First-principles data

[Ca(H$_{2}$O)$_{8}$]²⁺ dissolved in water, dodecahedral ligand environment, total spin 0 by B3LYP-D4/C-PCM with 12 explicit outer waters => average Ca–O$_{w}$ bond distance 2.520 Å, hydrogen-bond number N$_{HB}$ (donor: solute, acceptor: outer waters) 13, count of accepted hydrogen bonds from outer-sphere water 6